Simulation summary

According to rev-vdW-DF2, the band of the O-H stretch of hydrogen-bonded OH bonded to Si (one mode per cell) at the reacting site after the step O-HfBr3* + H2S → O-HfBr2(SH)* + HBr (earlier: HfBr4 binds at O-H and loses Br as HBr) on alpha-cristobalite SiO<sub>2</sub> (101) surface carrying 4.9 × 10¹⁴ single silanols/cm² (1.6 nm² cell) (remark: such values missed their lab check in r2SCAN+rVV10; the product may have lower forms) has a harmonic frequency ω of 3263 1/cm.